Calculated properties

According to r2SCAN meta-GGA, LaHfPt2Al in I-4m2 has an occupation n_5d per La atom of 2.0, a La 5d-band center vs. EF (occupied states) of -2.43 eV, an occupation n_4f per La atom of 0.2, a La 4f-band center vs. EF (occupied states) of -2.03 eV, an occupation n_5d per Hf atom of 2.9 and a Hf 5d-band center vs. EF (occupied states) of -2.84 eV.
At the r2SCAN meta-GGA level, CsCd2F6 in P-31m shows a 450 nm reflectance of 0.0 %, a 550 nm reflectance of 27 %, a 633 nm reflectance of 33 % and a 650 nm reflectance of 35 %.
At the r2SCAN meta-GGA level, La6Ge2VS14 in P3 shows an electron DOS mass mde of 2.1 m0, an effective density of states at the conduction band edge at 300 K of 7.4e+19 cm^-3, an energy of the next same-spin conduction band above the lowest conduction band of 0.05 eV, a density of states effective mass of holes of 12 m0, an effective valence band density of states (300 K) of 1.1e+21 cm^-3 and an energy separation to the next valence band of the same spin of 0.07 eV.
According to r²SCAN+rVV10, Tl2AgCaBr5 in Cmc21 has an electron effective mass along [100] of 0.39 m0, an electron effective mass along the c axis of 0.51 m0 and an electron mass parallel to the b-axis of 14 m0.
According to r²SCAN+rVV10, BaEuH2I2 in P4mm has a Eu quadrupolar coupling constant CQ (absolute value) of 166 MHz, a highest zero-field quadrupole resonance frequency of the Eu nuclei of 49.8 MHz, a H-site Vzz of -0.054 ×10²¹ V/m², an EFG asymmetry (H) of 0.38, a H quadrupolar coupling constant CQ (absolute value) of 0.0037 MHz and a highest zero-field quadrupole resonance frequency of the H nuclei of 0.0031 MHz.
According to r2SCAN meta-GGA, TaPt2Zn in P4/mmm has an intraband plasma frequency of 5.89 eV, a vF,rms of 7.97 ×10⁵ m/s, an interconnect figure of merit ρλ of 11.9 ×10⁻¹⁶ Ω m², a minimum unscreened plasma frequency of 5.75 eV, a maximum plasma energy ħω_p of 6.15 eV and a product of resistivity and electron mean free path along the most favourable axis of 11.8 ×10⁻¹⁶ Ω m².
At the r2SCAN meta-GGA level, Sr2Mn2Ni15 in R-3m shows a magnetization of 0.76 T and a spin polarization ratio at the Fermi level of -67 %.
At the r²SCAN+rVV10 level, YAg3Sc2Te6 in C2/m shows a calculated direct band gap of 1.08 eV and a calculated Eg^SOC of 0.47 eV.